Simulation summary

amorphous InGaZnO4 of low density (5.53 g/cm³), nearest metal to an H on metal at interstitial H (charge -1) / LAK on r²SCAN geometries (remark: such values missed their lab check, which had only other elements; a learned potential made the glass; some sites include a lasting rearrangement of the glass; most sites probably have a lower form) / mean abs(C_Q) of ¹¹⁵In over 9 sites where the atom is In: 227 MHz / lowest absolute value of C_Q(¹¹⁵In) across 9 sites occupied by indium: 106 MHz / ¹¹⁵In C_Q magnitude (max. of 9 In sites): 501 MHz / 1σ width of the distribution of indium-115 quadrupolar coupling (C_Q) magnitudes over 9 In sites: 155 MHz / size of the quadrupole coupling C_Q of ¹¹⁵In (mean over the 5 sites where it's bonded to 4 O and 1 H): 289 MHz / size of the quadrupole coupling C_Q of ¹¹⁵In (mean over the 4 sites where it's bonded to 5 O and 1 H): 150 MHz
amorphous InGaZnO_x (In/Ga/Zn molar ratio 5/1/3), nearest metal to an H on metal at interstitial H (charge -1) / HSE06 on r²SCAN geometries (remark: such values missed their lab check, which had only other elements; a learned potential made the glass; some sites include a lasting rearrangement of the glass; most sites probably have a lower form) / mean abs(C_Q) of ¹¹⁵In over 9 sites where the atom is In: 240 MHz / lowest absolute value of C_Q(¹¹⁵In) across 9 sites occupied by indium: 122 MHz / ¹¹⁵In C_Q magnitude (max. of 9 In sites): 379 MHz / 1σ width of the distribution of indium-115 quadrupolar coupling (C_Q) magnitudes over 9 In sites: 81 MHz
amorphous InGaZnO_x (In/Ga/Zn molar ratio 3/2/1), metal with a share of the trapped electrons at an O vacancy (charge 0) / HSE06 on r²SCAN geometries (remark: such values missed their lab check, which had only other elements; a learned potential made the glass; some sites may ionize in a larger cell; some sites aren't minima in HSE06) / mean abs(C_Q) of ¹¹⁵In over 9 sites where the atom is In: 264 MHz / lowest absolute value of C_Q(¹¹⁵In) across 9 sites occupied by indium: 157 MHz / ¹¹⁵In C_Q magnitude (max. of 9 In sites): 372 MHz / 1σ width of the distribution of indium-115 quadrupolar coupling (C_Q) magnitudes over 9 In sites: 79 MHz
amorphous InGaZnO_x (In/Ga/Zn molar ratio 2/1/2), metal atom (of those within 4 Å) whose 1s level changes most at an O vacancy (charge +2) / LAK on r²SCAN geometries (remark: such values missed their lab check, which had only other elements; a learned potential made the glass; some sites include a lasting rearrangement of the glass) / mean abs(C_Q) of ¹¹⁵In over 9 sites where the atom is In: 314 MHz / lowest absolute value of C_Q(¹¹⁵In) across 9 sites occupied by indium: 218 MHz / ¹¹⁵In C_Q magnitude (max. of 9 In sites): 623 MHz / 1σ width of the distribution of indium-115 quadrupolar coupling (C_Q) magnitudes over 9 In sites: 126 MHz / mean magnitude of the ¹¹⁵In quadrupolar coupling constant C_Q over the 3 sites coordinated by 4 O: 381 MHz / mean magnitude of the ¹¹⁵In quadrupolar coupling constant C_Q over the 4 sites coordinated by 5 O: 284 MHz
amorphous In-Ga-Zn oxide (In:Ga:Zn = 4:2:3), nearest metal to an H on metal at interstitial H (charge -1) / r2SCAN (remark: such values missed their lab check, which had only other elements; a learned potential made the glass; some sites include a lasting rearrangement of the glass; most sites probably have a lower form) / mean abs(C_Q) of ¹¹⁵In over 14 sites where the atom is In: 240 MHz / lowest absolute value of C_Q(¹¹⁵In) across 14 sites occupied by indium: 86 MHz / ¹¹⁵In C_Q magnitude (max. of 14 In sites): 432 MHz / 1σ width of the distribution of indium-115 quadrupolar coupling (C_Q) magnitudes over 14 In sites: 101 MHz / size of the quadrupole coupling C_Q of ¹¹⁵In (mean over the 6 sites where it's bonded to 4 O and 1 H): 301 MHz / size of the quadrupole coupling C_Q of ¹¹⁵In (mean over the 8 sites where it's bonded to 5 O and 1 H): 195 MHz
amorphous InGaZnO_x (In/Ga/Zn molar ratio 3/1/2), metal atom (of those within 4 Å) whose 1s level changes most at interstitial H (charge +1) / LAK on r²SCAN geometries (remark: such values missed their lab check, which had only other elements; a learned potential made the glass; some sites aren't minima in HSE06; some sites include a lasting rearrangement of the glass) / mean abs(C_Q) of ¹¹⁵In over 10 sites where the atom is In: 224 MHz / lowest absolute value of C_Q(¹¹⁵In) across 10 sites occupied by indium: 118 MHz / ¹¹⁵In C_Q magnitude (max. of 10 In sites): 325 MHz / 1σ width of the distribution of indium-115 quadrupolar coupling (C_Q) magnitudes over 10 In sites: 70 MHz / mean magnitude of the ¹¹⁵In quadrupolar coupling constant C_Q over the 4 sites coordinated by 5 O: 232 MHz / mean magnitude of the ¹¹⁵In quadrupolar coupling constant C_Q over the 6 sites coordinated by 6 O: 218 MHz
amorphous In-Zn oxide (In:Zn = 1:1), metal with a share of the trapped electrons at interstitial H (charge -1; with two electrons trapped on metals) / LAK on r²SCAN geometries (remark: such values missed their lab check, which had only other elements; a learned potential made the glass; most sites may ionize in a larger cell; some sites aren't minima in HSE06; most sites include a lasting rearrangement of the glass; most sites are probably less stable than at charge +1) / mean abs(C_Q) of ¹¹⁵In over 21 sites where the atom is In: 271 MHz / lowest absolute value of C_Q(¹¹⁵In) across 21 sites occupied by indium: 115 MHz / ¹¹⁵In C_Q magnitude (max. of 21 In sites): 438 MHz / 1σ width of the distribution of indium-115 quadrupolar coupling (C_Q) magnitudes over 21 In sites: 91 MHz / mean magnitude of the ¹¹⁵In quadrupolar coupling constant C_Q over the 6 sites coordinated by 3 O: 336 MHz / mean magnitude of the ¹¹⁵In quadrupolar coupling constant C_Q over the 10 sites coordinated by 4 O: 259 MHz